DFT results

According to ωB97M-V/SMD//B3LYP-D4, the cleavage of the Si–N bond of the silicon nitride cluster model Si(NH₂)₂F-NHSiH₃ by H₃PO₄ in aqueous solution (6 added explicit waters, c(etchant) = 1 mol/L, along the associative path) (remark: this method missed its lab check; the change with temperature is unreliable; probably overstates the barrier, as another protonated group would leave first; ωB97M-V's Si-N barriers are far below those from measured etch rates) has a Gibbs energy of activation at 160 °C taken as the largest increase from the reactants or any preceding minimum of 39.3 kJ/mol and a log10 of the Eyring rate constant per bond (s⁻¹) at 160 °C and 1 M etchant of 8.2.